Computed values

With PBEsol, we obtain for a (100) thin film of intermetallic ZrMnPt₂ (about 8 Å thick) a lattice parameter a of 3.912 Å, a cell parameter along the b axis of 8.246 Å, a mean NN distance of 2.703 Å and a thickness between the outermost atoms of 5.799 Å. Calculations on a Ge-for-Si substitution in Y₄SiAsS₂ (space group P2/m, No. 10) (1 in 4) with r²SCAN (remark: doubtful) yield a DOS within ~0.4 eV of E_F of 0.214 states/eV per atom.